| Compound | Space group | System | Method | Remark | Result | experiment |
|---|---|---|---|---|---|---|
| NbWS2Se2 | P-6m2 | neutral Nb vacancy, 24-atom cell | PBE | doubtful | density of states within about 0.4 eV of the Fermi level 0.230 states/eV per atom | - |
| TaW2C3 (tantalum tungsten carbide) | P-6m2 | - | PBEsol | - | density of states within about 0.4 eV of the Fermi level 0.362 states/eV per atom | - |
| CSi2 | C2/m | As-on-Si substitution (next to 1 C), 4.17% As | GFN1-xTB (tight binding) | - | density of states within about 0.4 eV of the Fermi level 0.110 states/eV per atom | - |
| ordered Ge1.5Si1.5C | P3m1 | neutral Ge vacancy (next to 1 C), 32-atom cell | GFN1-xTB (tight binding) | - | density of states within about 0.4 eV of the Fermi level 0.209 states/eV per atom | - |
| Zr2CSi | Pmc2_1 | neutral Si vacancy, 32-atom cell | r2SCAN | - | density of states within about 0.4 eV of the Fermi level 0.362 states/eV per atom | - |
| Mn2NiAuSb2 | R3m | neutral Au-on-Ni antisite, 24-atom cell | LDA | - | density of states within about 0.4 eV of the Fermi level 0.416 states/eV per atom; spin polarisation near the Fermi level -16.27 %; net spin moment of the cell 35.21 μB; largest spin moment on one atom 4.082 μB | - |
| BaSrNb2O6 (barium strontium niobium oxide) | P4/mmm | N-on-O substitution (site 3 of 3), 16.7% N | PBEsol | - | density of states within about 0.4 eV of the Fermi level 0.187 states/eV per atom | - |
| CoFe | R-3m | - | revPBE | - | density of states within about 0.4 eV of the Fermi level 1.220 states/eV per atom; spin polarisation near the Fermi level -41.09 %; largest spin moment on one atom 2.410 μB | CoFe (CuZn type, Pm-3m): ordered moment = 3 μB (for Fe, ordered state) |
| Al3InPAs2Sb | Amm2 | neutral antisite In on the Al sublattice (next to 2 As, 2 P and 2 Sb), 32-atom cell | LDA | - | density of states within about 0.4 eV of the Fermi level 0.382 states/eV per atom | - |
| Al | Fm-3m | - | PBE+D3(BJ) | - | density of states within about 0.4 eV of the Fermi level 0.415 states/eV per atom | - |
| güggenite (MgCu2O3) | - | - | PBE | - | density of states within about 0.4 eV of the Fermi level 0.367 states/eV per atom; spin polarisation near the Fermi level 0.95 %; largest spin moment on one atom 0.018 μB | ordered moment = 0.32 μB (for Cu) |
| WVS4 (tungsten vanadium sulfide) | P-6m2 | P-on-S substitution (next to 3 V), 6.25% P | PBE+D3(BJ) | - | density of states within about 0.4 eV of the Fermi level 0.322 states/eV per atom; spin polarisation near the Fermi level -1.78 %; net spin moment of the cell 3.145 μB; largest spin moment on one atom 0.748 μB | - |
| intermetallic CoCu2Al | R-3m | neutral Cu vacancy, 36-atom cell | r2SCAN | - | density of states within about 0.4 eV of the Fermi level 0.485 states/eV per atom; spin polarisation near the Fermi level -36.93 %; net spin moment of the cell 16.45 μB; largest spin moment on one atom 2.003 μB | - |
| CoNi2Si6 (cobalt nickel silicide) | Immm | - | PBE | - | density of states within about 0.4 eV of the Fermi level 0.171 states/eV per atom | - |
| sudovikovite (PtSe2) | - | As-on-Se substitution, under +1.6% of biaxial strain in the (0001) plane, 1 in 18 | PBE+D3(BJ) | - | density of states within about 0.4 eV of the Fermi level 0.244 states/eV per atom | - |
| ReTe2 (rhenium telluride) | Pa-3 | - | optB86b-vdW | doubtful | density of states within about 0.4 eV of the Fermi level 1.007 states/eV per atom | - |
| NiAs-type NiBi(11-20) surface | - | 4.1 Å film | PBEsol | - | density of states within about 0.4 eV of the Fermi level 0.525 states/eV per atom | - |
| Cu6SbAsSe8 | Amm2 | - | MS2 | - | density of states within about 0.4 eV of the Fermi level 0.321 states/eV per atom | - |
| Nb | Im-3m | W substituting for Nb, 1 in 32 | rev-vdW-DF2 | - | density of states within about 0.4 eV of the Fermi level 1.377 states/eV per atom | - |
| Re2C | P63/mmc | neutral C vacancy, 24-atom cell | PBEsol | - | density of states within about 0.4 eV of the Fermi level 0.380 states/eV per atom | - |
| Al3N2P | P3m1 | neutral N vacancy (site 1 of 4), 36-atom cell | LDA | - | density of states within about 0.4 eV of the Fermi level 0.150 states/eV per atom | - |
| Ti2TaVSi4 (titanium tantalum vanadium silicide) | Pmm2 | Zr-on-vanadium substitution, 1 in 4 | r2SCAN | - | density of states within about 0.4 eV of the Fermi level 0.515 states/eV per atom | - |
| PdPtTe2 (palladium platinum telluride) | R3m | neutral antisite Pt on the Te sublattice (next to 3 Pd), 28-atom cell | rev-vdW-DF2 | - | density of states within about 0.4 eV of the Fermi level 0.513 states/eV per atom | - |
| SrHfSb2 (strontium hafnium antimonide) | R-3m | Si-on-Sb substitution, 1 in 14 | PBEsol | - | density of states within about 0.4 eV of the Fermi level 0.276 states/eV per atom | - |